Relaxed structures from a DFT study of N on O's site next to Sr on La's site in La2O3 (P-3m1); at a 4-fold site of O

They can include metastable forms, forms that only their symmetry keeps from distorting, and reference structures, such as a clean host or a free molecule. Many lattices were held, and may come from another functional. Learned potentials proposed many of the starting structures, and made any amorphous part.

A supercell with the defect (27 La, 1 N, 41 O and 1 Sr atoms, charge +3, net moment 1 μB), relaxed in r2SCAN:
70
Lattice="9.8381 -3.408 0 1.9676 -10.224 -6.127 -1.9676 10.224 -6.127" pbc="T T T"
La 5.878 -1.14 -10.753
La 7.899 -4.54 -10.701
La 1.973 -1.204 -10.693
La -0.119 2.329 -10.637
O 1.914 1.152 -10.217
O 3.935 -2.332 -10.079
O 5.928 1.145 -10.053
O 9.835 -5.735 -10.033
O 7.852 -2.278 -10.022
O 3.961 -4.568 -8.351
O 9.826 -8.032 -8.299
O 5.898 -1.136 -8.276
O -0.027 2.327 -8.276
O 7.868 2.303 -8.277
O 7.912 -4.525 -8.193
O 1.944 -1.164 -8.227
O 3.934 2.288 -8.247
La 9.807 -5.784 -7.688
La 2.004 -5.701 -7.674
La 3.969 -2.319 -7.689
La 1.933 1.148 -7.7
La 5.931 1.122 -7.679
La 3.982 4.615 -7.694
La 7.854 -9.16 -7.627
La 5.897 -5.612 -7.556
La 7.849 -2.246 -7.595
La -0.027 4.597 -7.609
Sr 3.738 -8.982 -6.933
O -0.027 7.172 -6.363
O 7.659 -7.002 -6.308
O 5.868 -3.474 -6.199
O 5.923 3.464 -6.157
O 5.998 -10.285 -6.073
O 9.8 -10.241 -6.122
O 4.014 -6.646 -6.12
O 1.971 -3.442 -6.123
O 3.893 0.028 -6.116
O 7.894 0.014 -6.083
O 7.741 6.657 -6.117
O 3.929 6.796 -6.138
O 0.179 0.154 -5.977
O 1.994 3.23 -5.974
La 1.987 -1.269 -4.97
La 4.041 2.307 -4.945
La 9.852 -7.967 -4.611
La 5.946 -7.934 -4.561
La 3.941 -4.565 -4.595
La 7.909 -4.481 -4.622
La 5.857 -1.115 -4.617
La 7.839 2.233 -4.61
La -0.016 2.302 -4.606
La 2.082 5.613 -4.6
O 0.027 4.608 -4.05
O 9.896 -5.666 -4.001
O 5.962 -5.65 -3.957
O 3.881 -2.276 -3.952
O 7.848 -2.25 -4.015
O 5.869 1.176 -3.964
O 1.939 -5.655 -3.905
O 4 4.404 -3.864
N 2.528 0.732 -3.299
O 2.177 -0.392 -2.594
O 3.383 1.537 -2.619
O 7.889 -4.508 -2.248
O 5.916 -1.154 -2.207
O 0.039 2.268 -2.208
O 3.935 -4.55 -2.105
La 9.798 -5.648 -1.517
La 7.903 -2.257 -1.529
La 3.963 -2.246 -1.509

A supercell with the defect (27 La, 1 N, 41 O and 1 Sr atoms, charge +3, net moment 1 μB), relaxed in HSE06:
70
Lattice="9.8381 -3.408 0 1.9676 -10.224 -6.127 -1.9676 10.224 -6.127" pbc="T T T"
La 7.899 -4.534 -10.693
La 1.979 -1.2 -10.704
La 5.869 -1.131 -10.746
La -0.126 2.322 -10.624
O 1.906 1.154 -10.23
O 9.836 -5.739 -10.054
O 3.931 -2.332 -10.077
O 7.843 -2.278 -10.018
O 5.926 1.154 -10.046
O 9.83 -8.03 -8.305
O 3.959 -4.558 -8.344
O 5.892 -1.129 -8.277
O -0.028 2.324 -8.273
O 3.925 2.287 -8.263
O 7.862 2.291 -8.265
O 7.932 -4.516 -8.194
O 1.942 -1.16 -8.248
La 9.82 -5.784 -7.715
La 2.008 -5.698 -7.69
La 3.962 -2.308 -7.699
La 1.935 1.143 -7.696
La 5.91 1.125 -7.687
La 3.972 4.609 -7.704
La 7.865 -9.17 -7.621
La 7.835 -2.243 -7.608
La -0.037 4.59 -7.626
La 5.908 -5.585 -7.541
Sr 3.72 -8.966 -6.952
O -0.03 7.249 -6.411
O 7.622 -7.022 -6.328
O 5.88 -3.474 -6.215
O 5.901 3.45 -6.158
O 6.023 -10.286 -6.054
O 9.789 -10.24 -6.118
O 4.002 -6.635 -6.129
O 1.953 -3.418 -6.118
O 3.882 0.033 -6.125
O 7.91 0.006 -6.07
O 7.716 6.676 -6.126
O 3.909 6.775 -6.132
O 0.216 0.163 -5.953
O 2.011 3.209 -5.954
La 1.982 -1.27 -4.948
La 4.039 2.308 -4.922
La 9.85 -7.966 -4.592
La 5.942 -7.937 -4.566
La 3.934 -4.573 -4.588
La 7.909 -4.477 -4.595
La 5.853 -1.12 -4.599
La 7.828 2.221 -4.595
La -0.037 2.317 -4.623
La 2.101 5.609 -4.575
O 0.031 4.626 -4.063
O 9.885 -5.67 -3.978
O 5.956 -5.648 -3.962
O 3.89 -2.292 -3.954
O 7.842 -2.256 -4.015
O 5.876 1.164 -3.96
O 1.929 -5.658 -3.903
O 4.009 4.412 -3.845
N 2.571 0.711 -3.293
O 2.209 -0.385 -2.59
O 3.391 1.525 -2.613
O 7.872 -4.507 -2.242
O 5.919 -1.162 -2.206
O 0.022 2.285 -2.227
O 3.924 -4.567 -2.108
La 9.773 -5.663 -1.501
La 3.97 -2.263 -1.512
La 7.904 -2.256 -1.539

A supercell with the defect (27 La, 1 N, 41 O and 1 Sr atoms, charge +3, net moment 1 μB), relaxed in PBEsol:
70
Lattice="9.8381 -3.408 0 1.9676 -10.224 -6.127 -1.9676 10.224 -6.127" pbc="T T T"
La 7.905 -4.541 -10.693
La 1.985 -1.198 -10.702
La 5.865 -1.124 -10.745
La -0.128 2.318 -10.628
O 1.903 1.154 -10.221
O 3.934 -2.334 -10.066
O 9.84 -5.739 -10.049
O 7.838 -2.28 -10.02
O 5.922 1.159 -10.04
O 9.83 -8.03 -8.31
O 3.963 -4.56 -8.341
O 5.892 -1.123 -8.273
O -0.033 2.322 -8.283
O 3.922 2.29 -8.266
O 7.861 2.293 -8.273
O 7.933 -4.52 -8.209
O 1.946 -1.16 -8.248
La 9.822 -5.784 -7.71
La 2.008 -5.695 -7.683
La 3.964 -2.311 -7.693
La 1.932 1.144 -7.696
La 5.907 1.134 -7.686
La 3.972 4.613 -7.704
La 7.867 -9.165 -7.618
La 7.833 -2.248 -7.61
La -0.039 4.589 -7.631
La 5.913 -5.585 -7.54
Sr 3.717 -8.968 -6.964
O -0.027 7.235 -6.406
O 7.636 -7.018 -6.324
O 5.89 -3.479 -6.233
O 5.906 3.457 -6.162
O 3.891 6.789 -6.159
O 9.766 -10.235 -6.12
O 4.009 -6.637 -6.127
O 1.953 -3.422 -6.117
O 3.875 0.043 -6.123
O 7.928 0.008 -6.059
O 7.719 6.67 -6.123
O 6.019 -10.288 -6.034
O 0.208 0.165 -5.954
O 2.003 3.212 -5.952
La 1.987 -1.265 -4.95
La 4.035 2.305 -4.926
La 9.847 -7.961 -4.594
La 5.938 -7.935 -4.567
La 3.932 -4.574 -4.593
La 7.916 -4.476 -4.595
La 5.857 -1.114 -4.602
La 7.835 2.219 -4.595
La -0.036 2.317 -4.621
La 2.098 5.608 -4.574
O 9.89 -5.665 -3.974
O 5.959 -5.644 -3.961
O 3.899 -2.291 -3.965
O 7.841 -2.254 -4.003
O 5.877 1.166 -3.966
O 0.034 4.62 -4.037
O 1.926 -5.661 -3.907
O 4.007 4.416 -3.852
N 2.563 0.714 -3.287
O 2.224 -0.411 -2.586
O 3.419 1.517 -2.61
O 7.876 -4.506 -2.243
O 5.912 -1.153 -2.214
O 0.013 2.286 -2.215
O 3.922 -4.568 -2.127
La 9.776 -5.661 -1.497
La 3.975 -2.271 -1.511
La 7.893 -2.253 -1.534

A supercell with the defect (27 La, 1 N, 41 O and 1 Sr atoms, charge +3, net moment 1 μB), relaxed in RPBE:
70
Lattice="9.8381 -3.408 0 1.9676 -10.224 -6.127 -1.9676 10.224 -6.127" pbc="T T T"
La 5.878 -1.141 -10.755
La 7.901 -4.539 -10.7
La 1.973 -1.209 -10.693
La -0.123 2.329 -10.63
O 1.914 1.15 -10.216
O 3.934 -2.336 -10.085
O 5.93 1.146 -10.057
O 9.837 -5.741 -10.034
O 7.85 -2.28 -10.018
O 3.963 -4.571 -8.354
O 9.828 -8.037 -8.294
O 5.896 -1.136 -8.277
O -0.025 2.326 -8.267
O 7.872 2.305 -8.277
O 7.92 -4.523 -8.181
O 1.945 -1.166 -8.227
O 3.935 2.288 -8.244
La 9.808 -5.788 -7.688
La 2.006 -5.701 -7.672
La 3.971 -2.323 -7.691
La 1.935 1.145 -7.698
La 5.936 1.12 -7.68
La 3.987 4.617 -7.695
La 7.852 -9.162 -7.622
La 5.901 -5.615 -7.554
La 7.845 -2.243 -7.588
La -0.029 4.596 -7.603
Sr 3.738 -8.98 -6.932
O -0.026 7.194 -6.376
O 7.643 -7.013 -6.321
O 5.865 -3.47 -6.2
O 5.928 3.467 -6.16
O 6.004 -10.286 -6.079
O 9.804 -10.246 -6.115
O 4.016 -6.64 -6.12
O 1.973 -3.448 -6.123
O 3.895 0.023 -6.112
O 7.882 0.024 -6.096
O 7.736 6.654 -6.117
O 3.932 6.79 -6.132
O 0.191 0.159 -5.97
O 1.999 3.225 -5.963
La 1.989 -1.269 -4.971
La 4.043 2.309 -4.953
La 9.856 -7.968 -4.611
La 5.948 -7.933 -4.559
La 3.942 -4.566 -4.593
La 7.914 -4.477 -4.623
La 5.853 -1.116 -4.614
La 7.836 2.225 -4.608
La 0.001 2.295 -4.6
La 2.091 5.607 -4.601
O 0.029 4.61 -4.063
O 9.89 -5.669 -4.009
O 5.967 -5.649 -3.96
O 7.852 -2.245 -4.023
O 5.867 1.175 -3.959
O 1.941 -5.656 -3.902
O 3.881 -2.282 -3.946
O 4.009 4.404 -3.862
N 2.492 0.755 -3.313
O 2.161 -0.389 -2.605
O 3.363 1.566 -2.634
O 7.891 -4.502 -2.25
O 5.918 -1.159 -2.202
O 0.034 2.274 -2.206
O 3.936 -4.558 -2.095
La 9.798 -5.648 -1.514
La 3.963 -2.251 -1.504
La 7.906 -2.254 -1.527
